Calculated properties

| formula | system | functional | remark | result |
|---|---|---|---|---|
| diamond cubic Si | substitutional manganese, charge 0, spin 3/2, about C3v symmetry, nucleus: Mn with 4 Si at 2.42 to 2.48 Å, part of the defect and with the most spin | DD-PBE0 on HSE06 geometries | may be spin-contaminated | spin density integrated over the atom's Voronoi cell 3.797 electrons |
| B1 MgO | copper interstitial, defects of charge +1 at 1 × 10²⁰ cm⁻³, no scattering by free electrons or holes | HSE06 (partly with r2SCAN force constants) + T-matrix and Boltzmann transport | the same calculation in r2SCAN missed its lab check on dopants that give free carriers; the defect's scattering is probably a little low; may not be converged in the phonon mesh; rough, as an atom is too loosely held to be harmonic | lattice thermal conductivity at 300 K with a boundary scattering length of 20 nm 14.4 W/m-K; lattice thermal conductivity at 300 K with a boundary scattering length of 100 nm 21.1 W/m-K; lattice thermal conductivity at 300 K with a boundary scattering length of 1000 nm 26.9 W/m-K |